InGa5Se5S (Cm, no. 8) by LDA -> effective mass of electrons 0.11 mₑ
BiSbOSe2 (Cmc21, no. 36) by r²SCAN+D3(BJ)-ATM -> effective mass of electrons 0.37 mₑ
Ga7P6Sb (R3m) by HISS -> effective mass of electrons 0.31 mₑ
ZrSe2Cl2 (P-1, no. 2) by optB88-vdW (remark: doubtful) -> effective mass of electrons 2.16 mₑ
KGaSe2 (I4/mcm, no. 140) by HISS -> effective mass of electrons 0.40 mₑ
Rb2BaSrI6 (R3) by PBEsol -> effective mass of electrons 0.33 mₑ
CsYCdBr6 (P312) by PBEsol -> effective mass of electrons 0.61 mₑ
K2GaO2F (P-3m1, no. 164) by HSE06 -> effective mass of electrons 0.40 mₑ
Ba3La3YO9 (R3, no. 146) by MGGAC -> effective mass of electrons 0.67 mₑ
K2MgGeSe3S (Cm, no. 8) by vdW-DF2 -> effective mass of electrons 0.69 mₑ
K3In2Cl5 (I4/mmm, no. 139) by PBEsol -> effective mass of electrons 0.36 mₑ
Li2InGaSe4 (I-42m, no. 121) by rMS-RPBEl -> effective mass of electrons 0.19 mₑ